Simulation summary

ordered Hf0.5Zr0.5O2 (Pc) was studied in rev-vdW-DF2 (remark: doubtful: it includes the strain energy of another functional's geometry), where its ΔE_mix vs. Pca21 ZrO2 and Pca21 HfO2 equals 0.272 meV per atom.